Simulation summary

r2SCAN+rVV10 gives a gain peak (mostly the antisymmetric deformation of CH3 bonded to Si) in the infrared difference spectrum (after less before, reacting groups only, field normal to the surface, 20 cm-1 line width) of the step Si-H* + SiMe3(NMe2) → Si-SiMe3* + HNMe2 on Si(110) with 100% of its topmost atoms present as Si–H (one H each) (1.3 nm² supercell) (remark: the product may have lower forms) a harmonic wavenumber of 1452 cm-1.